Calculated properties

[r2SCAN meta-GGA] AgSeO4 (No. 15): formation energy = -0.46 eV per atom
[r2SCAN+U] Fe(HF2)F2 (No. 9): average volume per atom = 10.9 Å³ per atom
[r2SCAN+U] CrTiF7 (Imma): maximum magnetic moment on an individual atom = 2.40 μ_B, magnetisation μ_0M = 0.00 T, energy by which FM order is favored over the best competing order = -3.9 meV per magnetic atom
[r2SCAN+rVV10] ordered AuI2.5Br0.5 (No. 1): density = 6.39 g cm⁻³, energy above the convex hull of competing phases = 14 meV per atom, cohesive energy (E_coh) = 2.07 eV per atom
[r2SCANh] Cu2MgSe2 (No. 164): magnetization M = 0.00 Bohr magnetons per atom
[r2SCAN+rVV10] MgGa2Te4 (No. 4): magnetization M = 0.00 Bohr magnetons per atom
[r2SCAN meta-GGA] TlCN (R3m): average volume per atom = 20.3 Å³ per atom
[r2SCAN+U] CoTiCl5 (C2/m): formation energy = -1.53 eV per atom